Computed values

Sr2Ni (Pnma) by r2SCAN+rVV10 => E_form 0.02 eV atom⁻¹
LaNiAl3 (Pnma) by r2SCAN => E_form -0.58 eV atom⁻¹
ErRh3Si2 (P6/mmm) by r2SCAN => E_form -1.08 eV atom⁻¹
Sr3Ir2Ga3 (Cmcm) by r2SCAN => E_form -0.56 eV atom⁻¹
LaN (F-43m) by r2SCAN => E_form -1.44 eV atom⁻¹; vs observed: LaN (Fm-3m): formation enthalpy = -72 kcal/mol (298 K)
KLiBaCl4 (P2_1/m) by r2SCAN+rVV10 => E_form -2.52 eV atom⁻¹
ZrGa2Al3 (C2/c) by r2SCAN => E_form -0.28 eV atom⁻¹
Ra2PbCeO6 (R-3) by r2SCAN => E_form -2.65 eV atom⁻¹
Ba2Pt4AgGa3 (P-4m2) by r2SCAN => E_form -0.76 eV atom⁻¹
LaYPd4Ga2 (Pmc21) by r2SCAN => E_form -0.90 eV atom⁻¹
CoMnPa2O8 (I-4) by r2SCAN+U => E_form -2.89 eV atom⁻¹
Cs2Dy2Se3S (P3m1) by r2SCAN+rVV10 => E_form -2.08 eV atom⁻¹